HfZrNb$_{2}$N$_{4}$ in P3m1, bismuth-for-niobium substitution (Bi$_{Nb}$) (site 1 of 2), 1 in 8 | DFT (PBEsol) | ΔE$_{sub}$ 6.2 eV
BaIr$_{2}$BP in I4mm, neutral vacancy on the phosphorus sublattice (V$_{P}$), 25-atom cell, from the pure elements | PET-MAD-S 1.6 (machine-learned potential) | formation enthalpy 2.2 eV
BaSrCa2Cu in P2/m | DFT (PBEsol) | cell parameter a 5.802 Å | b lattice parameter 5.788 Å | length of lattice vector c 5.961 Å
TiPdNiAu, film, in (100) orientation,, about 8 Å thick, with Cd for the outermost Au | DFT (PBEsol) | density of electronic states g(E) within roughly 0.2 eV on either side of the Fermi level 0.737 states/eV per atom
Fe$_{5}$Ga in C2/m | r2SCAN meta-GGA | cell parameter a 3.982 Å | b lattice parameter 11.91 Å | length of lattice vector c 3.065 Å
Sc3In5 in Cmmm, neutral In vacancy (site 1 of 3), 32-atom cell | rev-vdW-DF2 | density of electronic states g(E) within roughly 0.4 eV on either side of the Fermi level 0.692 states/eV per atom
WMo$_{3}$CrC$_{5}$ in Amm2, cobalt-for-chromium substitution (Co$_{Cr}$), 1 in 5 | MACE-MPA-0 (machine-learned potential) | ΔE$_{sub}$ 1.0 eV
(10$\bar{1}$0) HfPtGe surface in P$\bar{6}$2m, 11.6 Å film | r2SCAN meta-GGA | mean nearest-neighbor separation 2.611 Å | slab thickness between the outermost nuclei 10.16 Å | minimum atomic pair distance r$_{min}$ 2.496 Å
ZrW$_{2}$CrMo$_{2}$N$_{6}$ in P312 | DFT (PBEsol) | density of electronic states g(E) within roughly 0.4 eV on either side of the Fermi level 0.490 states/eV per atom
Ca$_{2}$IrInN in P4/mmm, rhodium-for-iridium substitution (Rh$_{Ir}$), 1 in 6 | r2SCAN+rVV10 | density of electronic states g(E) within roughly 0.4 eV on either side of the Fermi level 0.427 states/eV per atom
distrontium stannate in Cmce, phosphorus-for-oxygen substitution (P$_{O}$) (4-fold site), 1 in 16 | DFT (PBEsol) (remark: doubtful) | total magnetization of the cell 0.333 Bohr magnetons | max. atomic spin moment m$_{s}$ 0.133 Bohr magnetons
ScPdGa, film, in (001) orientation,, about 8 Å thick, with Al for the outermost Ga | HSE06 hybrid DFT | electron work function 4.2 eV